Simulation summary

Within PBEsol on HSE06 geometries, C on O's site next to Ti on Hf's site in monoclinic HfO2 [P21/c] (charge -1, spin 1/2, on the O site with 4 Hf at a mean 2.20 Å, about C1 symmetry, nucleus: Hf with 6 O at 2.03 to 2.28 Å and 1 C at 2.25 Å, 2.25 Å from the atom with the most spin) (remark: this charge is never the stable one) is found to have an integrated spin magnetization in the atom's Voronoi volume of 0.026 electrons.
Silicon substituting for zirconium complexed with silicon substituting for zirconium in m-ZrO$_{2}$ (charge +1, spin 1/2, about C1 symmetry, nucleus: Si with 6 O at 1.77 to 1.90 Å, part of the defect, 5.01 Å from the atom with the most spin) was studied in PBEsol on HSE06 geometries, where its integrated spin magnetization in the atom's Voronoi volume equals 0.000 electrons.
Within HSE06, fluorine substituting for carbon complexed with titanium substituting for silicon in 4H-SiC [P6$_{3}$mc, no. 186] (4H polytype, charge 0, spin 1/2, on the hexagonal site of Si and the quasi-cubic site of C, about Cs symmetry, nucleus: Si with 4 C at 1.87 to 1.90 Å, 3.25 Å from the atom with the most spin, mean of 2 alike) is found to have an integrated spin magnetization in the atom's Voronoi volume of 0.002 electrons, a site-projected net spin of s character (PAW sphere) of 0.001 electrons and a l = 1 component of the spin population in the atom's PAW sphere of 0.001 electrons.
Within HSE06, substitutional gold complexed with a lithium interstitial in Si (charge 0, spin 1, about C3v symmetry, nucleus: Si with 4 Si at 2.33 to 2.35 Å, 6.11 Å from the atom with the most spin, mean of 3 alike) (remark: the ground state is unsure) is found to have an integrated spin magnetization in the atom's Voronoi volume of 0.022 electrons, a site-projected net spin of s character (PAW sphere) of 0.002 electrons, a l = 1 component of the spin population in the atom's PAW sphere of 0.010 electrons and a d-projected spin magnetization within the atom's PAW sphere of 0.001 electrons.
Within DD-PBE0 on HSE06 geometries, tungsten substituting for gallium in GaP (charge +1, spin 1, about Td symmetry, nucleus: Ga with 4 P at 2.35 to 2.40 Å, 3.89 Å from the atom with the most spin, mean of 12 alike) is found to have an integrated spin magnetization in the atom's Voronoi volume of 0.025 electrons.
Carbon substituting for oxygen complexed with lanthanum substituting for hafnium in HfZrO$_{4}$ [Pc, no. 7] (polar orthorhombic phase, Hf and Zr in alternate (001) planes, charge 0, spin 1/2, on the O site with 2 Hf and 2 Zr at a mean 2.19 Å, about C1 symmetry, nucleus: Zr with 7 O at 2.00 to 2.58 Å and 1 C at 2.15 Å, 2.15 Å from the atom with the most spin) was studied in r2SCAN on HSE06 geometries (remark: this charge is never the stable one), where its integrated spin magnetization in the atom's Voronoi volume equals 0.002 electrons.